DFT results

1T-TiS2, +1.2% shear strain between [1-100] and [11-20]
functional: HSE06+D3(BJ)
remark: without LO-TO splitting
highest zone-center phonon frequency: 415 cm-1

Al2Ga3N4P in Imm2
functional: DFT-PBEsol
volume: 12.5 Å³/atom

ordered W0.5Mo0.5Si1.75Ge0.25 in I4mm, tetragonal
functional: PET-MAD-S 1.6 (machine-learned potential)
volume: 13.5 Å³/atom

ordered Cd0.25Zn0.75S0.25Te0.75 in R3m, rhombohedral
functional: DFT-HSE06
formation energy: -0.64 eV/atom